{"compound": "Mg4AgGa5(101) surface", "space_group": "No. 123", "system": "11.9 Å thick film", "method": "DFT (LDA)", "remark": "doubtful: the cells may differ in a second way, such as a distortion that only some of them made, so their differences needn't come from the stated change", "work function Φ [eV]": 3.9}
{"compound": "LaIrPtGa2", "space_group": "No. 67", "system": "Cu at the Pt position, on 1 of 6 sublattice sites", "method": "DFT-PBEsol", "cell parameter a [Å]": 6.083, "lattice constant b [Å]": 6.079, "c-axis length [Å]": 10.09, "average distance from the dopant site to its 5 nearest neighbors [Å]": 2.447, "change in cell volume per atom [%]": -0.727}
{"compound": "Nb3Si2", "space_group": "P4/mbm", "system": "Zn substituting for Nb (6-fold site), 1 in 18", "method": "rev-vdW-DF2", "remark": "doubtful: it includes the strain energy of another functional's geometry", "energy of substitution [eV]": 2.3}
{"compound": "Ag2Cr3TaS8", "space_group": "No. 166", "system": "neutral vacant Cr site, 28-atom supercell", "method": "r2SCAN+rVV10", "remark": "doubtful: the moment doesn't fit the electron count, so bands are partly filled on this k-mesh", "total magnetization of the cell [μ_B]": 12.17, "largest local magnetic moment (spin contribution) [μ_B]": 2.908}
{"compound": "Ti2C", "space_group": "I41/amd", "system": "B substituting for C, 1 in 8", "method": "DFT-r2SCAN", "mean density of states in a window of roughly ±0.4 eV centred on EF [states/eV per atom]": 0.534}
{"compound": "Rb4CuSi2O7", "space_group": "P-1", "system": "N substituting for O (site 3 of 4), 1 in 14", "method": "TASK", "total magnetization of the cell [μ_B]": 2.981, "largest local magnetic moment (spin contribution) [μ_B]": 0.639}
{"compound": "Nb3S4", "space_group": "P63/m", "system": "Al substituting for Nb, 1 in 12", "method": "DFT-HSE06", "energy of substitution [eV]": 1.2}
{"compound": "OsO2Cl2", "space_group": "No. 139", "system": "atomically thin sheet, 1 layer thick", "method": "r2SCAN+D3(BJ)", "work function Φ [eV]": 7.0}